Simulation summary

* monoclinic AuNb4 (C2/m, #12): PET-MAD-S 1.6 (machine-learned potential) lowest optical phonon at the zone centre (negative if imaginary) 61.04 cm⁻¹
* Pt4In (I4/m): PET-OMAD-S (machine-learned potential) lowest optical phonon at the zone centre (negative if imaginary) 85.13 cm⁻¹
* tetragonal MoW4Nb3 (P4mm, #99): GGA-PBEsol lowest optical phonon at the zone centre (negative if imaginary) 63.02 cm⁻¹
* tetragonal Au2MnMg (P4/mmm, #123): r²SCAN lowest optical phonon at the zone centre (negative if imaginary) 65.26 cm⁻¹
* Mo3Ru2Ni (P-6m2): MACE-MPA-0 (machine-learned potential) lowest optical phonon at the zone centre (negative if imaginary) 56.84 cm⁻¹
* Pd3CuIn2 (P4/mmm): PET-OMat-S (machine-learned potential) lowest optical phonon at the zone centre (negative if imaginary) 70.11 cm⁻¹
* tetragonal MnMoTa2 (P4/mmm, #123): GGA-PBEsol lowest optical phonon at the zone centre (negative if imaginary) 94.95 cm⁻¹
* rhombohedral Cu2Ag5 (R-3m, #166): EAM (force field) lowest optical phonon at the zone centre (negative if imaginary) 34.52 cm⁻¹
* tetragonal TiCuGe (I4/mmm, #139): GGA-PBEsol lowest optical phonon at the zone centre (negative if imaginary) 122.6 cm⁻¹
* trigonal Y2Cs2S3Te (P3m1, #156): PET-OMAD-S (machine-learned potential) lowest optical phonon at the zone centre (negative if imaginary) 38.39 cm⁻¹
* tetragonal AlInPd2 (P4/mmm, #123): GGA-PBEsol lowest optical phonon at the zone centre (negative if imaginary) 89.19 cm⁻¹
* Pt3Ni4 (Immm): GGA-PBEsol lowest optical phonon at the zone centre (negative if imaginary) 66.61 cm⁻¹
* orthorhombic RhIr2Fe (Pmm2, #25): GGA-PBEsol (remark: not the ground state) lowest optical phonon at the zone centre (negative if imaginary) 126.0 cm⁻¹
* rhombohedral HgCd2MgTe4 (R3m, #160): GGA-PBEsol lowest optical phonon at the zone centre (negative if imaginary) 20.95 cm⁻¹
* tetragonal SnIn4Mg4 (I4/mmm, #139): GGA-PBEsol lowest optical phonon at the zone centre (negative if imaginary) 45.35 cm⁻¹
* Ti3PdNi2 (P4/mmm): GGA-PBEsol lowest optical phonon at the zone centre (negative if imaginary) 83.59 cm⁻¹
* trigonal Y2Cu2GeSn (P3m1, #156): MACE-MPA-0 (machine-learned potential) lowest optical phonon at the zone centre (negative if imaginary) 92.01 cm⁻¹
* hexagonal Ni2BaGe (P6_3/mmc, #194): PET-OMat-S (machine-learned potential) lowest optical phonon at the zone centre (negative if imaginary) 35.76 cm⁻¹
* monoclinic Nb2Ti2CN3 (C2/m, #12): GGA-PBEsol lowest optical phonon at the zone centre (negative if imaginary) 140.0 cm⁻¹
* Sb2SSeI2 (Pm): rVV10 lowest optical phonon at the zone centre (negative if imaginary) 41.10 cm⁻¹
* orthorhombic Sn6CuLa2 (Amm2, #38): GGA-PBEsol lowest optical phonon at the zone centre (negative if imaginary) 38.28 cm⁻¹
* tetragonal Hf3Mg5 (P4/mmm, #123): GGA-PBEsol lowest optical phonon at the zone centre (negative if imaginary) 61.93 cm⁻¹
* cubic PtSnGe (F-43m, #216): optB88-vdW lowest optical phonon at the zone centre (negative if imaginary) 121.2 cm⁻¹
* AgZnInTe3 (Cm): PET-OMat-S (machine-learned potential) lowest optical phonon at the zone centre (negative if imaginary) 29.54 cm⁻¹
* trigonal InGeS3 (P-31m, #162): PBEsol+D3(BJ) lowest optical phonon at the zone centre (negative if imaginary) 48.34 cm⁻¹
* V4WRu (P4/mmm): PET-OMat-S (machine-learned potential) lowest optical phonon at the zone centre (negative if imaginary) 87.25 cm⁻¹
* trigonal RuKTeO6 (P312, #149): SevenNet-0 (machine-learned potential) (remark: not the ground state) lowest optical phonon at the zone centre (negative if imaginary) 89.13 cm⁻¹
* hexagonal NiPtY (P-62m, #189): GGA-PBEsol lowest optical phonon at the zone centre (negative if imaginary) 87.52 cm⁻¹
* rhombohedral Cd2Mg2KAs3 (R-3m, #166): GGA-PBEsol lowest optical phonon at the zone centre (negative if imaginary) 43.59 cm⁻¹
* cubic AlIrNbLi (F-43m, #216): MACE-MPA-0+D3(BJ) (machine-learned potential) lowest optical phonon at the zone centre (negative if imaginary) 169.8 cm⁻¹
* NiO2F (C2221): GGA-PBEsol lowest optical phonon at the zone centre (negative if imaginary) 122.7 cm⁻¹
* NbFe4Pt5 (P4/mmm): MACE-MPA-0 (machine-learned potential) lowest optical phonon at the zone centre (negative if imaginary) 45.60 cm⁻¹